DFT results

Formula, Space group, Functional, Remark, Enthalpy of formation [eV per atom]
In4Al4S3Se5, Pm, LDA, -, -0.68
HfTi2VO8, P2, PBEsol, -, -3.06
Y2Sc3AlN6, C2/m, r²SCAN, -, -1.85
La2YAlO6, P21, RPBE, doubtful: it includes the strain energy of another functional's geometry, -3.28